r2SCAN+U+rVV10 run on Cl6 Cs2 Li1 Mn1 (space group No. 12) finished: mass per unit volume = 3.38 g/cm³, E_hull (compound itself excluded from the hull) = -10 meV/atom
DFT (PBE) run on Os5 Ta3 (space group No. 123) finished: mass per unit volume = 19.72 g/cm³, cohesive energy Ec = 8.40 eV per atom, DOS at EF = 1.15 per eV per atom
DFT (r2SCAN) run on Cs2AgAlF6 (space group P4/mmm) finished: formation energy per atom = -3.01 eV per atom
DFT (PBE) run on ordered Na0.5Li0.5Cl (space group No. 227) finished: mass per unit volume = 2.09 g/cm³, E_hull (compound itself excluded from the hull) = 29 meV/atom, cohesive energy Ec = 3.22 eV per atom
r2SCAN+rVV10 run on Au1 I1 S2 (space group No. 12) finished: mass per unit volume = 6.43 g/cm³, E_hull (compound itself excluded from the hull) = 59 meV/atom, cohesive energy Ec = 2.84 eV per atom
DFT (r2SCAN) run on Fe1 Mn1 S3 Tl1 (space group No. 20) finished: magnetic moment per atom = 0.00 μB per atom
r2SCAN+U run on K2 Mn3 O17 V8 (space group No. 5) (remark: the magnetic order is undecided) finished: magnetic moment per atom = 0.43 μB per atom
DFT (PBE) run on Ga1 Re1 Sc1 (space group No. 129) finished: magnetic moment per atom = 0.00 μB per atom
DFT (PBEsol) run on A15 Zr3Au finished: mass per unit volume = 9.67 g/cm³, DOS at EF = 1.05 per eV per atom
DFT (PBE) run on Al8 Fe4 Y1 (space group No. 139) finished: average volume per atom = 14.6 Å^3/atom
r2SCAN+rVV10 run on Ag3 Cs1 K2 Sb2 (space group No. 166) finished: calculated bandgap = 1.27 eV
PBEsol+DMFT at 600 K with a fixed double counting run on rhombohedral La2Co7, double counting: fixed, kelvin: 600 finished: relative DMFT spectral weight of the magnetic ions at the poorer gap edge (taken as 0 for no gap or a gap set by a wide band) = 0.0 %
rev-vdW-DF2 run on I6 Na2 Te1 (space group No. 148) finished: magnetic moment per atom = 0.00 μB per atom
hybrid DFT (HSE06) run on F2 Hg1 Sr1 (space group No. 166) finished: calculated minimum vertical gap between the valence and conduction bands = 3.47 eV, mass per unit volume = 4.40 g/cm³, E_hull (compound itself excluded from the hull) = 169 meV/atom
r2SCANh run on Cd1 La3 Na1 O6 (space group No. 167) finished: average volume per atom = 14.8 Å^3/atom
hybrid DFT (HSE06) run on Li2 Ni3 O8 Ru1 (space group No. 148) finished: Eg (HSE06) = 1.87 eV